Simulation summary

crystal	symmetry	system	method	computed VBM–CBM gap [eV]
L12 TiIr3	Pm-3m	(311) surface, 4.6 Å film	HSE06	0.00
Ag2 B1 In1 Se4	I-4, No. 82	-	LDA	0.33
Cl1 Er1 H1	R-3m, No. 166	2D slab, 1 layer	HSE06+D3(BJ)	0.00
NaGeBiTe3	P3m1	(11-20) surface, 6.5 Å film	HISS	1.06